DFT results

Task: estimate the RPBE on rescaled r2SCAN geometries result for the V_Al–He complex in titanium aluminide [P4/mmm, #123] (remark: not checked against measurements; run without spin, though r2SCAN would give the crystal moments).
Answer: log₁₀(N_vac/N_host) for a trapped He fraction of 0.5 at T = 100 °C -31.9, log₁₀(N_vac/N_host) for a trapped He fraction of 0.5 at T = 400 °C -18.3 and log₁₀(N_vac/N_host) for a trapped He fraction of 0.5 at T = 800 °C -11.9